We ran PBEsol on Ta6NbRu5Cu2 (Pm, #6) and found that its unit-cell edge length a is 6.783 Å, its unit cell dimension b is 3.036 Å and its c lattice constant is 10.71 Å.